Compound  Space group  Case  Method  Remark  DOS within ~0.4 eV of EF [states/eV per atom]  Spin polarization near the Fermi level [%]  Total magnetic moment per cell [Bohr magnetons]  Largest atomic spin magnetic moment [Bohr magnetons]
RhCoNiAl  #119  Li atom occupying a Ni lattice site (LiNi), 1 in 8  r2SCAN meta-GGA  doubtful: the cell's symmetry or starting geometry may have kept it from a lower structure  0.527  -44.33  17.96  1.636